Computed values

gaseous (CH3)3CNH2; PBE0-D3(BJ); d(C-H) 1.09 Å; minimum C-C distance 1.520 Å; maximum C-C bond length 1.53 Å; d(C-N) 1.46 Å; d(N-H) 1.01 Å
reactant complex of the gas-phase abstraction Ir(EtCp)(cod) + H → Ir(cyclo[C(CHCH3)CHCHCHCH])(cod) + H2, doublet; cod: 1,5-cyclooctadiene; ωB97X-D3(BJ); C-H internuclear distance for the bond broken in going from reactants to products 1.10 Å; Mayer bond index of the C-H bond that the reaction cleaves 0.94; H–H distance (bond formed in the reaction) 3.09 Å; bond order (Mayer) of the H-H bond created by the reaction 0.00
gaseous SiF2(CH3)2; PBE0-D3(BJ); d(C-H) 1.09 Å; d(Si-C) 1.84 Å; d(Si-F) 1.60 Å
the transition state of the gas-phase abstraction Ru(C6H6)(chd) + Cl → Ru(cyclo[CH2CHCHCHCHCH])(C6H6) + HCl, doublet path; chd: 1,3-cyclohexadiene; ωB97X-D3(BJ); length of the breaking C–H bond 1.35 Å; Mayer bond order (MBO) of the C–H bond being broken 0.47; length of the developing chlorine–hydrogen bond 1.60 Å; BO_Mayer(Cl–H) of the forming bond 0.48
gaseous SiF(CH3)3; PBE0-D3(BJ); d(C-H) 1.09 Å; d(Si-C) 1.86 Å; d(Si-F) 1.61 Å
gaseous BH2OC(CF3)(CHC(CF3)(O)); PBE0-D3(BJ); d(C-H) 1.08 Å; d(C-F) 1.33 Å
gas-phase abstraction Ru(CH2CHCHCH2)(PhEt) + OH → Ru(cyclo[C(CH2CH2)CHCHCHCHCH])(CH2CHCHCH2) + H2O, PhEt: ethylbenzene; ωB97X-D3(BJ); C–H bond distance (reacting bond, first reactant) 1.10 Å; first-reactant Mayer bond order for the C–H bond that undergoes reaction 0.97; Hirshfeld partial charge on the Ru atom of the first reactant 0.32 e; reaction-centre C charge in the first reactant by Hirshfeld partitioning -0.12 e
product complex of the gas-phase reaction Si(CH3)3(NHSi(CH3)3) + Si(O)(OSiH3)3 → Si(CH2)(CH3)2(NHSi(CH3)3) + Si(OH)(OSiH3)3, doublet; second reactant: a molecular model of a non-bridging oxygen, which is an Si-O radical; surface modeled: silica; ωB97X-D3(BJ); C-H internuclear distance for the bond broken in going from reactants to products 3.26 Å; Mayer bond index of the C-H bond that the reaction cleaves 0.00; O–H distance (bond formed in the reaction) 0.98 Å; Mayer bond order of the O–H bond formed in the reaction 0.87